crystal & symmetry & case & method & remark & result \\
\hline
(100) orthorhombic Cu2BSe3 surface & Cmc2_1, #36 & d_slab = 16.4 Å & r²SCAN & - & D(E) averaged from about 0.2 eV below to about 0.2 eV above EF 0.620 states/eV per atom \\
(100) tetragonal Zn3Se2Te surface & I-4m2, #119 & d_slab = 8.2 Å & HSE06 & - & surface energy per unit area 0.3 J/m2 \\
hexagonal barium ruthenium trioxide & P6_3mc, #186 & fluorine-on-oxygen substitution (F(O)), 8.33% F doping & LDA & doubtful: the cells may differ in a second way, such as a distortion that only some of them made, so their differences needn't come from the stated change & D(E) averaged from about 0.4 eV below to about 0.4 eV above EF 0.571 states/eV per atom \\
(010) orthorhombic dicesium selenide surface & Fdd2, #43 & d_slab = 4.8 Å & LDA & - & calculated Eg^dir 1.851 eV \\
tetragonal MnPd14Cu & P4/mmm, #123 & - & PBEsol & - & D(E) averaged from about 0.4 eV below to about 0.4 eV above EF 1.376 states/eV per atom; spin polarization near the Fermi level 6.06 %; maximum local spin moment 3.891 μB \\
rhombohedral BaRhPd2Ga4 & R-3m, #166 & - & PBEsol & - & bulk modulus 84 GPa \\
Pd7Cu3 & C2/m & neutral Pd vacancy (site 1 of 4), 30-atom cell, Pd-rich & r²SCAN & - & energy of formation 1.3 eV \\
monoclinic H2FePO5 & C2/c, #15 & nitrogen-on-oxygen substitution (N(O)) (next to 2 H), 10% N doping & r²SCAN+rVV10 & not the ground state & net μ_spin per cell 9 μB; maximum local spin moment 3.825 μB \\
hexagonal NdAgSn & P6_3mc, #186 & - & v2-sregTM & - & D(E) averaged from about 0.2 eV below to about 0.2 eV above EF 1.933 states/eV per atom; spin polarization near the Fermi level 79.44 %; maximum local spin moment 3.066 μB \\
(110) tetragonal TiTaMo2 surface & P4mm, #99 & d_slab = 8.9 Å & mBEEF & doubtful: it includes the strain energy of another functional's geometry & surface energy per unit area 2.5 J/m2 \\
Sb2Te5 & C2/m & - & PBEsol+D3 & - & average volume per atom 32 Å³/atom \\
tetragonal CuAuSn & I4/mmm, #139 & lithium-on-copper substitution (Li(Cu)), 1 of 10 replaced & r²SCAN+SOC & - & D(E) averaged from about 0.4 eV below to about 0.4 eV above EF 0.290 states/eV per atom \\
monoclinic WVMo2Se8 & Cm, #8 & - & rev-vdW-DF2 & - & average volume per atom 20 Å³/atom \\
rock salt chromium(III) nitride & - & - & LDA (VWN) & not the ground state & net spin moment 0.7 μB/atom \\
(10-11) trigonal dititanium nitride surface & P-31m, #162 & d_slab = 9.7 Å & PBEsol & - & surface energy per unit area 2.5 J/m2 \\
(11-20) trigonal CoPdNi4 surface & P3m1, #156 & d_slab = 6.3 Å & HSEsol & doubtful: the run may have ended in a false, metastable or unconverged electronic or spin state & net spin moment 1.0 μB/atom \\